{"formula": "Ag7Cu", "sg": "Cmmm", "case": "(100) surface, 7.8 Å film", "xc": "PBEsol", "workfunction [eV]": 4.4}